Calculated properties

a vacuum-separated ZrO2 (101) slab containing 8 cation layers and constructed from the monoclinic structure (space group P21/c) (clean surface) was studied in r2SCAN+rVV10 (remark: not checked against measurements; the k-mesh can miss a band edge), where its electron affinity (from the bulk band edge, mean of both faces) equals 2.05 eV.
Within r2SCAN+rVV10, a free-standing (111) film of 5 cation layers cut from polar orthorhombic (Pca21) HfO2 (polar axis c, with 4 H2O taken up on each face and 1 × (H⁺ taken off on the positive face and H⁺ added on the negative face) per 45 Å² cell) (remark: not checked against measurements; some molecules are loosely bound and turn easily; sensitive to the arrangement of H; the k-mesh can miss a band edge) is found to have an electron affinity (from the bulk band edge, polarization's positive face) of 1.25 eV and an electron affinity (from the bulk band edge, polarization's negative face) of 0.25 eV.